DFT results

r2SCAN molecular dynamics predicts that the recoil ejection of AlBr from the surface of initially clean Al(111) with 1.2 Br atoms added per nm² (single trajectory, recoil energy 2.963 eV, whole AlBr group kicked along the outward surface normal, 6 Al–Al bonds to the surface, group's Al atom 2.37 Å below the topmost atom, 0.83 nm² cell, 0 K) has a local moment μ(AlBr) (within atomic spheres, t = 23.37 fs) of 0.00 μ_B, a local moment μ(AlBr) (within atomic spheres, t = 46.72 fs) of 0.00 μ_B, a local moment μ(AlBr) (within atomic spheres, t = 70.09 fs) of 0.00 μ_B, a local moment μ(AlBr) (within atomic spheres, t = 101.26 fs) of 0.00 μ_B, a local moment μ(AlBr) (within atomic spheres, t = 144.11 fs) of 0.00 μ_B and a local moment μ(AlBr) (within atomic spheres, t = 202.55 fs) of 0.00 μ_B.